DFT results

| Formula | Space group | Case | Functional | Remark | Result |
|---|---|---|---|---|---|
| Zn₃Hg₂S₄Se | No. 160 | - | DFT-r2SCAN | - | volume per atom 22.7 A^3/atom |
| Y2O3 | R-3c | (0001) surface, 10.1 Å film | DFT-PBE | - | average nearest-neighbor distance ⟨dNN⟩ 2.170 Å; distance between the top and bottom atomic planes of the slab 8.692 Å; shortest interatomic distance 2.063 Å |
| In₃Mg (100) | No. 139 | 9.2 Å thick film | DFT-r2SCAN | - | density of states N(E) averaged over approximately EF ± 0.2 eV 0.444 states/eV per atom |
| WSiC₂ (010) | No. 31 | 13.3 Å thick film | DFT-PBEsol | - | density of states N(E) averaged over approximately EF ± 0.2 eV 0.778 states/eV per atom |
| CoIr3 | Pm-3m | - | DFT-PBEsol | - | polycrystalline shear wave velocity 3.258 km/s; Debye temperature (elastic) 456.3 K |
| L10 PtPd (110) | - | 9.7 Å thick film | DFT-r2SCAN | - | E_vac − EF 5.37 eV |
| PtInGa | F-43m | (110) surface, 4.4 Å film | DFT-PBEsol | - | average nearest-neighbor distance ⟨dNN⟩ 2.545 Å; distance between the top and bottom atomic planes of the slab 2.865 Å; shortest interatomic distance 2.456 Å |
| InCu₂LaO₄ (010) | No. 12 | 3.6 Å thick film | DFT-r2SCAN | - | E_vac − E_CBM 2.91 eV |
| AlLu₄LiSe₈ | No. 216 | - | DFT-PBEsol | - | a-axis length 11.21 Å |
| PtS₂ (platinum(IV) sulfide) | No. 164 | nanosheet, 3L | optB88-vdW | - | cleavage energy Ecl 0.53 J/m^2 |
| NbMoSe4 | P-6m2 | Bi substituting for Se (next to 3 Mo), 25% Bi | PBE+D3(BJ) | - | density of states N(E) averaged over approximately EF ± 0.4 eV 0.659 states/eV per atom |
| SnPbSSe | No. 160 | - | DFT-PBEsol | - | G_Hill 32.37 GPa; polycrystalline Young's modulus (Hill) 81.77 GPa; c11 98.40 GPa; c12 29.21 GPa; c13 44.87 GPa; c33 82.86 GPa |
| In3Al2GaSe6 | Cm | - | DFT (LDA) | doubtful: it includes the strain energy of another functional's geometry | energy of mixing ΔE_mix (reference states: InGaSe₂ and InAlSe₂, both in space group Cm) -8.307 meV atom⁻¹ |
| Ge₄SiC | No. 156 | V_{C} (q = 0), supercell of 24 atoms | DFT-PBE | - | average outward displacement of the defect's nearest neighbors -1.018 Å; displacement d_max of the most displaced host atom 1.018 Å |
| Y4SeSTe4 | Imm2 | neutral Se-on-Te antisite (5-fold site), 30-atom cell, from the pure elements | DFT-r2SCAN | - | defect formation enthalpy ΔHf -0.49 eV |
| AlBi₂ScO₆ | No. 148 | Sn_{Bi}, 1/8 substitution | DFT-PBE | - | cell spin magnetic moment 1 μ_B; largest single-site spin moment (m_max) 0.486 μ_B |